Calculated properties

crystal & space group & case & theory & remark & result \\
\hline
Pb2ZrTiO6 (lead zirconium titanium oxide) & R3m & Al(Zr) center & r²SCAN with HSE06 band edges & the host's gap is unsure; the carriers probably lie mostly on the host's atoms; this method missed its lab check & ε(+1/-1) − E_v 0.29 eV; E_c − ε(+1/-1) 3.58 eV \\
Mn at the coherently matched interface of an h-BN bilayer with Cu(111) & - & interfacial solute density of one atom per 0.66 nm², 1:1 surface cells in coincidence at 0°, BN side strained by 0.7% and 0.7% & RPBE+D4 & the same calculation in r2SCAN missed its lab check; an idealized interface, with no sites tried inside the BN & Rice-Wang embrittlement energy per solute atom, signed negative for embrittlers and positive for cohesion enhancers, solute ending up on the Cu fracture surface -0.07 eV \\
4H-SiC & P63mc & Mo on C's site, 4H polytype, hexagonal (h) C site, neutral, Mo relaxed off the site, like an interstitial beside a vacancy, 1e20 defects/cm³, averaged over directions & PBEsol (partly with r²SCAN force constants) + T-matrix and Boltzmann transport & the same calculation in r2SCAN missed its lab check; from a small supercell, whose images affect the defect strongly & κ_L (300 K, defect mass perturbation only) 165 W/(m·K); κ_L (300 K, defect IFC perturbation only) 202 W/(m·K) \\
adsorbate-free Al (111) facet & - & B atom (bonded to 3 Cl, and to Al of the surface) of intact adsorbed BCl3, coverage 0.91 × 10¹⁴ cm⁻² & PBEsol ΔSCF on r²SCAN+rVV10 geometries & its lab check passed, but had no case like this & B 1s XPS peak position on a Fermi-referenced binding-energy scale calibrated with one measured line 191.35 eV \\
free-standing (110) slab of tetragonal (P42/nmc) ZrO2 with 6 cation layers & - & 3.6 × 3.6 × 5.2 Å cell setting, 2×1 lateral supercell, adsorbate-free, no symmetry breaking allowed & r²SCAN on r²SCAN+rVV10 geometries & not checked against measurements; keeps its phase only while its symmetry is held & specific surface energy (mean of both faces) 1.77 J/m2; excess energy over the monoclinic bulk crystal (space group P21/c) 566.0 meV per cation; vacuum-level difference ΔE_vac between the two sides (absolute value) 0.00 eV \\
β-Si3N4 & P63/m & Bi(Si) center & r²SCAN with HSE06 band edges & spin-orbit coupling matters here, and is left out; an unsure finite-size correction; the host's gap may be too narrow; this method missed its lab check & ε(-2/-3) − E_v 5.25 eV; E_c − ε(-2/-3) 0.52 eV \\
amorphous In-Ga-Zn-O (In:Ga:Zn = 3:2:1) & - & Ga atom (bonded to 5 O; 3.95 Å from the defect) at interstitial H (charge +1; as a hydroxyl; nearest metals Ga at 2.4 Å, In at 2.6 Å, Zn at 2.6 Å, Ga at 2.8 Å and In at 3.1 Å) & LAK on r²SCAN geometries & such values missed their lab check; a learned potential made the glass & ⁷¹Ga quadrupole coupling C_Q (eQV_zz/h) -12.4 MHz \\
anatase polymorph of TiO2 & - & film orientation: (001), biaxial strain: +2%, space group: I41/amd, axes: ideal anatase cell with a ≤ b & DFT-LDA & the same calculation in PBEsol on the r2SCAN+rVV10 structure missed its lab check & aa component of the electronic dielectric tensor 6.94; high-frequency dielectric constant along b 6.94; ε_∞ along c 6.43 \\